DFT results

PBEsol predicts that Cu randomly substituted for Rh in Rh (metallic rhodium) [No. 225] (c = 5.8/100 per lattice site) has a typical dNN(Cu–Cu) of 3.37 Å, a typical distance d(Cu–Rh) to the closest Rh atom of 2.65 Å and a typical dNN(Rh–Rh) of 2.65 Å.